DFT results

Compound  Space group  Case  Method  VBM depth below vacuum [eV]  lab value
In2W3O12  Pbcn  (100) surface  r2SCAN  8.26  -
(10-2)-oriented H4O10Se2U surface  P21/c  -  r²SCAN+D4  7.88  -
(100)-oriented NaSbSe2 surface  Fd-3m  -  r²SCAN+rVV10  4.64  -
(110)-oriented O13Si3Sr4Zn3 surface  P-43n  -  r2SCAN  4.53  -
Li4TeO5  P-1  (010) surface  r2SCAN  6.11  -
CaAl2S4 (calcium thioaluminate)  I422  (100) facet  r2SCAN  6.84  -
GeSiSe4  P21  (100) surface  r²SCAN+D4  6.14  -
(110)-oriented ordered Sr0.5Ca0.5O surface  P4/mmm  -  r2SCAN  3.77  -
(0001)-oriented h-BN-type zinc(II) oxide surface  -  -  r2SCAN  5.73  ZnO (P63mc): ionisation energy 7.82 eV (photoemission threshold)
InAlSe2  Pnma  (001) surface  r²SCAN+rVV10  4.75  -
(102)-oriented CoGeO5Rh surface  P21/c  no spin  r2SCAN  6.48  -
(130)-oriented In2STe2 surface  Imm2  -  r²SCAN+rVV10  5.94  -
(01-12)-oriented CaHgO2 surface  R-3m  -  r2SCAN  5.43  -
(011)-oriented MgNbO3 surface  P-1  -  r2SCAN  3.77  -
(010)-oriented LiO4SiTi surface  Pnma  -  r2SCAN  3.65  -
AgCuAuTaTe4  P-42m  (100) surface  r²SCAN+rVV10  4.64  -